Computed values

tetragonal Pb2ZrGeO6 (I4mm), Amm2 ordering, 100% unlike pairs by vdW-DF-cx (remark: doubtful: it includes the strain energy of another functional's geometry) → energy relative to the Pmm2 order -45.48 meV/atom